formula & symmetry & case & functional & remark & result \\
\hline
a-GaZnO (Ga:Zn = 1:1) & - & Ga atom (bonded to 4 O at 1.80 to 1.88 Å) (the lower in coupling of 2 such), pristine, quenched model 6 & r2SCAN & such values missed their lab check; a learned potential made the glass & C_Q(⁷¹Ga) -14.6 MHz; asymmetry parameter of the nuclear quadrupole interaction 0.81 \\
OsAl & Pm-3m & Hf on Al's site & optB86b-vdW on r2SCAN geometries & not checked against measurements & Hf impurity formation energy, referenced to bulk Hf and bulk Al -0.45 eV \\
2H-WS2 (P63/mmc) with N on 1% of the S sites (3.7×10²⁰ cm⁻³) & - & bulk layered crystal, periodic array of neutral dopants, at the undoped r2SCAN+rVV10 lattice, no spin-orbit coupling & LAK on r2SCAN+rVV10 geometries & not checked against measurements & ΔE on doping of the lowest split VBM level -0.564 eV; spectral weight of the lowest VBM-derived level 11 %; E_v(doped) − E_v(undoped) for the second-lowest sublevel of the split edge 0.105 eV; share of the valence-band-edge spectral weight in the second-lowest split level 87 % \\
vacuum-separated Hf0.5Zr0.5O2 (100) slab containing 8 cation planes and constructed from the tetragonal structure (space group P42/nmc) & - & indexed with a = 3.6 Å, b = 3.6 Å, c = 5.2 Å, Hf and Zr on alternating planes, each surface with 1 × (2 Cl in place of one O) per 37 Å² & one-shot HSE06 on r2SCAN+rVV10 orbitals and geometries & not checked against measurements; the k-mesh can miss a band edge & IP (average of both sides) 8.90 eV; average electron affinity (EA) of the top and bottom surfaces 3.85 eV; calculated band gap E_g (counting any surface states) 5.05 eV \\
the reaction Rh(acac)(cod)* → Rh(CH3C(O)CHC(CH2)O)(cod)* + H* on Rh(211) precovered with 5.6 Al per nm² & - & 1.78 nm² cell, acac: acetylacetonate, cod: 1,5-cyclooctadiene & rev-vdW-DF2 & - & d_TS(C-H), breaking bond 1.47 Å; TS imaginary mode frequency with a frozen slab (absolute value) 821 cm⁻¹; q_Bader(ads) at the TS -1.72 e; zero-point vibrational energy correction to the forward reaction barrier -0.16 eV \\
non-crystalline silicon oxycarbide containing 9 atom % C but no H (simulation cell Si42C10O64) & - & reaction Si-C + HBr → Si-Br + H-C of one molecule with one Si-C bond, attack at Si bearing 2 O and 2 C, at one 1.88 Å bond selected for a low-energy TS, leaving C attached to 4 Si with its other bonds at 87°, 109° and 139° to this one & PBE0-D3(BJ) on r2SCAN+rVV10 geometries & the same calculation in r2SCAN+rVV10 missed its lab check on reaction energies; the glass is a bond-switching model & net reaction energy E_rxn (reference: molecule in vacuum and empty glass matrix, negative values favorable) 0.98 eV \\
titanium disilicide & Fddd & one I atom captured by the Si monovacancy & PBEsol on rescaled r2SCAN geometries & not checked against measurements; the small cell strains the interstitial, raising its energy & log₁₀(N_vac/N_host) for a trapped I fraction of 0.5 at T = 100 °C -69.8; log₁₀(N_vac/N_host) for a trapped I fraction of 0.5 at T = 400 °C -38.8; log₁₀(N_vac/N_host) for a trapped I fraction of 0.5 at T = 800 °C -24.4 \\
3C-silicon carbide & F-43m & silicon-site molybdenum (Mo_Si), total magnetic moment 1 μB for q = +1 and 2 μB for q = 0 & HSE06 & from an extrapolated curve; such barriers missed their lab check, and real ones can be far lower & classical activation energy for hole capture at charge 0, from the CC diagram 0.68 eV \\
germanium & - & interstitial chromium atom (Cr_i), at the measured lattice, charge +1, spin 5/2, about Td symmetry, nucleus: Ge with 4 Ge at 2.43 to 2.51 Å and 1 Cr at 2.58 Å, 2.58 Å from the atom with the most spin, mean of 4 alike & DD-PBE0 on HSE06 geometries & the isotropic part lacks core polarization & isotropic ⁷³Ge hyperfine constant 2.71 MHz; ⁷³Ge anisotropic hf coupling A_aniso (A∥ = A_iso + 2A_aniso) 0.36 MHz \\
reaction IrCp(CO)2* + O* → Ir(cyclo[CCHCHCHCH])(CO)2* + OH* on Ir(100) & - & - & rev-vdW-DF2 & - & d_TS(C-H), breaking bond 1.34 Å; H-O bond length in the transition state (forming bond) 1.32 Å; TS imaginary mode frequency with a frozen slab (absolute value) 1478 cm⁻¹; q_Bader(ads) at the TS -1.00 e; zero-point vibrational energy correction to the forward reaction barrier -0.14 eV \\
Hf(NMe2)4 adsorbed on bare Ni(100) & - & coverage 1.04 per nm², intact & rev-vdW-DF2 & - & shortest Hf(adsorbate)-Ni(surface) bond length 2.58 Å \\
adsorbed SiH2I2 on NiSi(111) (mixed Ni/Si termination, PF3 precoverage 2.6 nm⁻²) & - & surface cell area 1.16 nm² & rev-vdW-DF2 & this method missed its lab check on clean surfaces; it may split as it lands; an adsorbed state may be short-lived & change in adsorbate binding energy from the clean surface (positive = weakened, negative = strengthened) 0.22 eV \\